When a sheet of WMoSe4 (on the lattice of WMoS4) is calculated with LDA, the ionization potential (IP) is 5.34 eV.